Calculated properties

Q: What does r2SCAN give for In2SSe3Zn in P1, #1?
A: The Fröhlich polaron binding energy Ep (hole) is 27 meV and the binding energy Eb of the Frohlich electron polaron is 13 meV.